Task: estimate the RPBE//rev-vdW-DF2 result for the decomposition of surface-bound SiH2N(CH3)2 to surface-bound N(CH3)2 and SiH2 on silicon-terminated tetragonal WSi2(112) (remark: not checked against measurements).
Answer: reaction energy E_rxn, non-interacting separate adsorbates -0.12 eV

Q: What does r2SCAN meta-GGA give for the B_{Si}-C_{Si} complex in 4H-SiC in P63mc, hexagonal (4H polytype, charge +1, C1 symmetry, local vibrational mode: the highest of 5 found about its light atoms, mainly a stretch of C-C) (remark: the structure may be metastable in r2SCAN; the structure changed as it relaxed; further local modes may be missing)?
A: The harmonic isotope shift ν(¹³C) − ν(¹²C) for substitution of the defect C atom is -20.7 cm^-1 and the ¹²C→¹³C isotope shift of the harmonic frequency for one C atom 1.50 Å from the defect's C is -15.6 cm^-1.

Q: What does HISS give for a single N-for-O substitution in a low-density model of amorphous InGaZnO4 at 5.24 g/cm³ (O site, bond lengths before defect formation: 1.91 Å to Ga, 1.95 Å to Zn, 2.17 Å to In, εF at CBM, vs. ½N2 and ½O2) (remark: a learned potential made the glass; not checked against measurements, and a related check on crystals missed; one site in one model)?
A: The formation energy in charge state +1 is 6.86 eV and the formation energy in charge state -1 is 3.14 eV.

Q: What does r2SCAN ΔSCF give for the Ge_{Si}-N_{O} complex in α-quartz SiO2 (charge -1, atom: O with 1 Si at 1.60 Å and 1 Ge at 1.79 Å, 1.8 Å from the defect) (remark: such values missed their lab check)?
A: The O 1s binding energy shift with respect to the pristine bulk is -1.79 eV, the initial-state contribution to the O 1s core-level shift relative to the perfect crystal is -1.32 eV and the final-state contribution to the O 1s core-level shift relative to the perfect crystal is -0.47 eV.

Task: estimate the CCSD(T)//ωB97X-D3(BJ) result for the gas-phase dissociative ionization e⁻ + Ru(allyl)Br → RuBr + allyl⁺ + 2 e⁻ (remark: not checked against measurements).
Answer: thermochemical onset at 0 K 11.35 eV

Task: estimate the ωB97M-V/SMD//B3LYP-D4 result for the first intermediate in the aqueous cleavage of the Si-Si bond of SiH(OSiH3)(SiH3)-SiH3 (a cluster model of silicon's native oxide) by OH⁻ (3 further explicit waters, etchant at 1 mol/L, associative path; at this point: adduct).
Answer: Wiberg bond index of the Si–Si bond to the leaving group 0.94, q_IAO(central Si) 0.72 e and leaving-silicon IAO charge 0.31 e

Q: What does ωB97X-D3(BJ) give for the reactant complex (RC) for the ligand-exchange reaction RhCl(CO)2 + Al(C2H5)3 → Rh(C2H5)(CO)2 + Al(C2H5)2Cl in the gas phase (singlet spin state)?
A: The separation of the aluminum and chlorine atoms between which the reaction forms a bond is 3.40 angstrom and the Mayer bond order (MBO) of the Al–Cl bond created during the reaction is 0.00.

Task: estimate the RPBE//rev-vdW-DF2 result for SiF overlayer on Ir(111) (1.03 nm² surface supercell) (remark: at best metastable in rev-vdW-DF2; lies above a mixture of thinner and denser layers in rev-vdW-DF2).
Answer: ΔEf per adsorbate at θ = 13.6 nm⁻² (ref. HF(g), SiH4(g), H2(g)) -1.32 eV

Task: estimate the transition-state theory on optB88-vdW//r2SCAN+rVV10 result for HfCl4 adsorbed on a full inhibitor layer of iodoethane (bound by EtI → C2H5* + I*; 2.7 per nm²) on bare copper(111) (1.48 nm² surface unit cell) (remark: not checked against measurements; the inhibitors move aside, over an unknown barrier; with estimated vibrations).
Answer: Arrhenius desorption activation energy of the intact molecule at 250 °C 0.45 eV, log10 of the rate constant for non-dissociative desorption in s⁻¹ at 150 °C 11.5 and log10 of the rate constant for non-dissociative desorption in s⁻¹ at 250 °C 12.5

Q: What does PBEsol ΔSCF on HSE06 geometries give for a Si atom (bonded to 4 Si at 2.35 to 2.39 Å; 2.3 Å from the defect's centre; 3.3 Å into the Si from the interface) at a Si vacancy (charge -1; spin moment 1 μB; 4.8 Å into the Si from the interface) in a stack of (001)Si/SiO2 structure (model no. 3) (remark: atoms' shifts narrowly missed their lab check; one small model of the interface; atoms move off their sites; the frozen core made Si's shifts 12% too large in test molecules)?
A: The Si 2p core-level shift in the initial-state approximation, with respect to the same atom in the absence of the defect is -0.37 eV and the final-state term of ΔEB(Si 2p) relative to the same atom in the defect-free model is -0.05 eV.

Q: What does r2SCAN ΔSCF on r2SCAN+rVV10 geometries give for a C atom (bonded to 2 H and C, and to Si of the surface; one of 2 alike) of intact adsorbed C2H4 on bare Si(100) slab with p(2×2) dimer buckling (adsorbed at a surface density of 0.85 × 10¹⁴ per cm²) (remark: not checked against measurements)?
A: The ΔEB(C 1s) relative to C coordinated by 2 H and one C in C2H4 gas is -1.97 eV, the C 1s BE shift due to initial-state effects (ref. C bound to 2 H and C in C2H4 vapour) is 0.70 eV and the final-state contribution to the C 1s core-level shift relative to C bonded to 2 H and C in gas-phase C2H4 is -2.67 eV.

Q: What does RPBE + harmonic transition-state theory on rescaled rev-vdW-DF2 geometries and vibrations give for O diffusing outward at the Rh(111) surface (adsorbate density 10.6 O nm⁻² (6/cell), subsurface-to-surface path of the weakest-bound atom between its lowest-energy sites, initial depth up to 2.15 Å, remaining adsorbates on the surface) (remark: not checked against measurements; the saddle leads to a state with a displaced host atom)?
A: The common logarithm of the first-order rate constant (s⁻¹) at 200 °C is 9.5, the common logarithm of the first-order rate constant (s⁻¹) at 300 °C is 10.1 and the common logarithm of the first-order rate constant (s⁻¹) at 400 °C is 10.6.